DFT results

C22H30N4O2 (P-1) by DFT-HSE06 => computed least direct gap 2.45 eV, computed band gap with spin-orbit coupling 2.44 eV
LaCr2Si2C (P4/mmm) by DFT-r2SCAN => unscreened plasma energy of free electrons 2.19 eV, least unscreened plasma energy over polarisations 2.09 eV, lowest plasmon 16.09 eV, sunlight absorbed by an opaque piece 48 %, daylight through a 10 nm film 25 %, width of hyperbolic range 0.00 eV
BaZn2Si2O7 (Cmcm) by DFT-r2SCAN => quadrupole coupling size (Zn) 3.45 MHz, highest NQR line (Zn) 0.937 MHz, field gradient Vzz (Si) 3.11 ×10²¹ V/m², field gradient's asymmetry (Si) 0.59
lanthanum nickel germanide La11Ni4Ge6 (C2/m) by DFT-r2SCAN => elastic constant (C46) 1.7 GPa
ruthenium tantalum germanide Ru2TaGe (I4/mmm) by DFT-r2SCAN => states at the Fermi level per eV per atom of its element (Ru 4d) 0.41, states at the Fermi level per eV per atom of its element (Ta 5d) 0.28, states at the Fermi level per eV per atom of its element (Ge 4s) 0.024, states at the Fermi level per eV per atom of its element (Ge 4p) 0.13
C16H10O5 (Pc) by r2SCAN+rVV10 shifted to the HSE06 gap => refractive index at long wavelengths 1.78, electronic permittivity 3.18, refractive index at 589 nm 1.83, birefringence at long wavelengths 0.219, birefringence at 589 nm 0.246, Abbe number 22
CeMgRuRh intermetallic (Pmmm) by DFT-r2SCAN => wavelength (dip in reflectance) 440 nm, reflectance (dip in reflectance) 52 %
ScCu12 intermetallic (I4/mmm) by DFT-r2SCAN => unscreened plasma energy of free electrons 5.43 eV, least unscreened plasma energy over polarisations 4.51 eV, plasmonic quality −ε1/ε2 at 633 nm 0.61, sunlight absorbed by an opaque piece 26 %, daylight through a 10 nm film 28 %, width of hyperbolic range 0.00 eV
KYb(CO3)2 (C2/c) by DFT-r2SCAN => bulk over shear modulus 2.32, longitudinal sound speed 4.80 km/s, transverse sound speed 2.51 km/s, mean sound speed 2.81 km/s, Debye temperature 359 K, minimum lattice thermal conductivity 1.0 W/(m K)
Rb6BrCl2F3 (C2/m) by r2SCAN+rVV10 => mean Bader basin volume (Rb) 27.3 Å³, mean Bader basin volume (Br) 42.6 Å³, mean Bader basin volume (Cl) 37.3 Å³, mean Bader basin volume (F) 19.5 Å³
C12H8AgN3O3S (P-1) by r2SCAN+rVV10 => gap slope with pressure -194 meV/GPa, computed gap slope with log volume 3.03 eV, computed least direct gap slope with log volume 2.68 eV, hydrostatic bulk modulus 15.6 GPa
PtCu15Au4 intermetallic (P4/mmm) by DFT-r2SCAN => states at the Fermi level 0.22 per eV per atom